Simulation summary

With r2SCAN+U+rVV10, we obtain for Na3VBr6 (C2) an energy above the hull (EAH) of 33 meV per atom and a crystal density of 3.57 g/cm^3.
With r2SCAN, we obtain for Au2GaBi (Pmmn) a Bader partial charge averaged over Au sites of -0.57 e, a Bader partial charge averaged over Ga sites of 0.71 e and a Bader partial charge averaged over Bi sites of 0.44 e.
Calculations on SrCaYRuO6 (Pc) with r2SCAN yield an Y 4d orbital occupancy per atom of 1.3, an occupied Y 4d band centre relative to the VBM of -2.94 eV, a Ru 4d orbital occupancy per atom of 5.5, an occupied Ru 4d band centre relative to the VBM of -4.05 eV, an O 2p orbital occupancy per atom of 5.0 and an occupied O 2p band centre relative to the VBM of -2.41 eV.
With r2SCAN+U, we obtain for MnTiV4O12 (C2) an atomic volume of 13.8 A^3/atom.
With r2SCAN, we obtain for NbNiZn (P63/mmc) a bulk modulus of 180 GPa.
With r2SCAN, we obtain for Ni2CuGa (Fm-3m) a real part of the dielectric function at 633 nm of -5.3 and an optical dielectric constant (imaginary part, 633 nm) of 14.
Calculations on Cs2CuH5 (I4mm) with r2SCAN yield an energy above the hull (EAH) of 64 meV per atom, a cohesive energy per atom of 2.22 eV/atom and a crystal density of 3.19 g/cm^3.
Calculations on HoI2Br (C2/m) with r2SCAN+rVV10 (remark: 4f levels left out) yield an energy above the hull (EAH) of 9 meV per atom, a crystal density of 5.19 g/cm^3 and a spin-orbit-corrected formation energy per atom of -1.756 eV/atom.
Calculations on Zr3Rh4P4 (Immm) with r2SCAN yield a Zr 4d orbital occupancy per atom of 3.1, an occupied Zr 4d band center relative to the Fermi level of -3.30 eV, a Rh 4d orbital occupancy per atom of 8.2, an occupied Rh 4d band center relative to the Fermi level of -3.63 eV, a P 3p orbital occupancy per atom of 3.6 and an occupied P 3p band center relative to the Fermi level of -5.28 eV.
With r2SCAN+rVV10, we obtain for C21H14O2Se (P1) a mean C Bader volume of 10.8 Å3, a mean H Bader volume of 6.5 Å3, a mean O Bader volume of 16.0 Å3 and a mean Se Bader volume of 28.2 Å3.
Calculations on HfNi4Al3 (R-3m) with r2SCAN (remark: metallic, and in good metals electrons carry most of the heat) yield a ratio of bulk modulus to shear modulus of 2.89, a longitudinal wave speed cL of 5.60 km/s, a shear wave velocity of 2.72 km/s, an average speed of sound of 3.06 km/s, a Debye characteristic temperature of 389 K and a minimum lattice thermal conductivity of 1.1 W m-1 K-1.
With r2SCAN, we obtain for Ba3GaAlSn2 (Imm2) a shear modulus μ of 22.3 GPa, a Young's modulus (Y) of 54.7 GPa, a Poisson ratio (ν) of 0.23, a crystal density of 4.98 g/cm^3, a bulk modulus of 33.5 GPa and a universal anisotropic index of 0.32.
With r2SCAN, we obtain for La2MgAu3Zn4 (P-4m2) a worst-axis ρ0λ of 18.4 ×10⁻¹⁶ Ω m².
With r2SCAN, we obtain for ScHfTi (Cmcm) an interband part of Im ε(ω) at a photon energy of 0.5 eV of 58, an interband part of Im ε(ω) at a photon energy of 0.75 eV of 43, an interband part of Im ε(ω) at a photon energy of 1 eV of 33, an interband part of Im ε(ω) at a photon energy of 1.25 eV of 26, an interband part of Im ε(ω) at a photon energy of 1.5 eV of 22 and an interband part of Im ε(ω) at a photon energy of 2 eV of 27.
With HSE06, we obtain for CaNiNpO6 (C2/c) a largest absolute integrated magnetization in any Ni atomic sphere of 0.88 Bohr magnetons.
With r2SCAN, we obtain for Rb2In7Bi (P-4m2) a hyperbolic bandwidth of 0.00 eV and a mean imaginary dielectric constant ε₂ due to interband transitions at wavelengths of 800 to 2500 nm of 23.